First-principles data

| compound | system | method | remark | smallest of the three pseudocubic lattice parameters [Å] | intermediate edge length of the pseudocubic cell [Å] | longest edge of the pseudocubic cell [Å] |
|---|---|---|---|---|---|---|
| Lu+Nb co-substituted HfO2 with the tetragonal P42/nmc structure (cation-site fractions: 12.5% Lu, 12.5% Nb) | fully relaxed, single Hf24Lu4Nb4O64 SQS | DFT (LDA) | not checked against measurements | 5.021 | 5.038 | 5.096 |
| polar orthorhombic (Pca21) ZrO2 with Si on 6.25% of the cation sites | clamped to the polar phase's (001) plane at +2% biaxial strain, in its own lowest orientation, one quasi-random Zr30Si2O64 cell | DFT-r2SCAN | not checked against measurements; the best-oriented polar phase is strongly distorted | 5.015 | 5.161 | 5.435 |